When the (001) facet of PtScSi [Pnma, No. 62] (top layer Sc, then PtSi) is calculated with r2SCAN, the mean tensile surface stress (τ_11 + τ_22)/2 is 1.3 N/m.
When the (110) facet of Ruddlesden-Popper RuBa2O4 (top layer a half layer of O, then Ba2RuO2) is calculated with r2SCAN, the mean tensile surface stress (τ_11 + τ_22)/2 is 0.4 N/m.
We ran r2SCAN on the (100) surface of Sc3As2 [Pnma] (ending in Sc over As and Sc) and found that its mean tensile surface stress (τ_11 + τ_22)/2 is 0.6 N/m.
We ran r2SCAN+rVV10 on the (10-17) surface of SrCaSe2 [R-3m] (ending in half a plane of Sr over Se) and found that its mean tensile surface stress (τ_11 + τ_22)/2 is 0.3 N/m.
When the (100) facet of Bi2Pd2Sr [P2_1/m, No. 11] (top layer Bi, then SrPdBi) is calculated with r2SCAN+rVV10, the mean tensile surface stress (τ_11 + τ_22)/2 is 1.4 N/m.
We ran r2SCAN on the (011) facet of Co4Nd2Ba2O11 [Pmmm, No. 47] (top layer a half layer of O, then O) (remark: 4f levels left out) and found that its mean tensile surface stress (τ_11 + τ_22)/2 is 0.8 N/m.
When the (100) facet of melilite-type FeBa2Ge2O7 (top layer Ba, then O and GeO) is calculated with r2SCAN+U, the mean tensile surface stress (τ_11 + τ_22)/2 is -0.5 N/m.
We ran r2SCAN on the (101) facet of CuRh3Mg4 [I4/mmm, No. 139] (top layer a half layer of Cu, then Mg) and found that its mean tensile surface stress (τ_11 + τ_22)/2 is 1.5 N/m.
When the (001) facet of Ru2CeSi2 [I4/mmm, No. 139] (top layer a half layer of Ce, then Si) is calculated with r2SCAN, the mean tensile surface stress (τ_11 + τ_22)/2 is 0.1 N/m.
When the (10-11) facet of Pt3Ba [R-3m, No. 166] (top layer a half layer of Pt, then Pt and Ba) is calculated with r2SCAN, the mean tensile surface stress (τ_11 + τ_22)/2 is 1.1 N/m.
When the (111) facet of antiperovskite InTb3N (top layer a half layer of N, then Tb3In) is calculated with r2SCAN, the mean tensile surface stress (τ_11 + τ_22)/2 is 0.5 N/m.
We ran r2SCAN on the (20-1) surface of La3ONSe2 [C2/m] (ending in O over La) and found that its mean tensile surface stress (τ_11 + τ_22)/2 is 0.9 N/m.
We ran r2SCAN on the (100) facet of PtRhYSi2 [P4/nmm, No. 129] (top layer PtRhYSi2, then PtRhYSi2) and found that its mean tensile surface stress (τ_11 + τ_22)/2 is 2.7 N/m.
We ran r2SCAN on the (10-10) facet of Pd2SrBaP2 [P-3m1, No. 164] (top layer P (out of PdP), then Pd (out of PdP) and BaSr) and found that its mean tensile surface stress (τ_11 + τ_22)/2 is 0.1 N/m.
When the (001) facet of Sn2NiCa2 [C2/m, No. 12] (top layer Ca, then Sn) is calculated with r2SCAN, the mean tensile surface stress (τ_11 + τ_22)/2 is 0.9 N/m.
We ran r2SCAN on the (010) facet of Pt4RhNb [Cmmm, No. 65] (top layer 2 Pt, then NbRh) and found that its mean tensile surface stress (τ_11 + τ_22)/2 is 1.1 N/m.
We ran r2SCAN+rVV10 on the (041) facet of TaTe3 [Cmcm, No. 63] (top layer Te, then Te, Ta and Te) and found that its mean tensile surface stress (τ_11 + τ_22)/2 is 0.3 N/m.
When the (310) surface of CaNi4Sn2 [I4/mcm] (ending in 2 Ni over Sn) is calculated with r2SCAN, the mean tensile surface stress (τ_11 + τ_22)/2 is 1.4 N/m.
When the (100) facet of Ta2As [Pnnm, No. 58] (top layer a half layer of As, then TaAs, Ta, Ta, Ta2As, Ta, Ta, Ta2As, Ta, Ta, TaAs and 2 As) is calculated with r2SCAN, the mean tensile surface stress (τ_11 + τ_22)/2 is 2.2 N/m.
We ran r2SCAN+rVV10 on the (110) facet of B1 lanthanum monosulphide (top layer LaS, then LaS) and found that its mean tensile surface stress (τ_11 + τ_22)/2 is 1.1 N/m.
When the (0001) surface of Ca3Pt7Al2 [R-3m] (ending in half a plane of Pt over Ca) is calculated with r2SCAN, the mean tensile surface stress (τ_11 + τ_22)/2 is 1.7 N/m.
We ran r2SCAN+rVV10 on the (100) surface of BaAu2Sb2 [P21/m] (ending in Au over BaAuSb) and found that its mean tensile surface stress (τ_11 + τ_22)/2 is 1.2 N/m.
When the (101) facet of Co2CaAs2 [I4/mmm, No. 139] (top layer a half layer of Ca, then Co) is calculated with r2SCAN, the mean tensile surface stress (τ_11 + τ_22)/2 is 0.2 N/m.
We ran r2SCAN+U on the (010) surface of La2NiO4 [Cmce] (ending in O over La) and found that its mean tensile surface stress (τ_11 + τ_22)/2 is 2.2 N/m.